| Crystal | System | Theory | Remark | Initial-state Zn 1s core-level binding energy shift relative to the Zn average in the defect-free film [eV] | Initial-state contribution to the Zn 1s binding energy shift, referenced to the same atom with no defect present [eV] |
|---|---|---|---|---|---|
| amorphous InGaZnO4 of low density (5.24 g/cm³) | Zn atom (neighbours O at 1.89, 1.92, 2.05 and 2.08 Å; nearest metal In at 2.92 Å; 2.36 Å from the defect) at interstitial H (charge +1; as a hydroxyl; nearest metals Zn at 2.4 Å, In at 2.5 Å, In at 2.7 Å, In at 2.7 Å and Zn at 3.6 Å) | r2SCAN | not checked against measurements; a learned potential made the glass; without the cell's charged background, about 0.2 eV higher per unit of positive charge; with the core hole its sign may differ | 0.03 | 0.60 |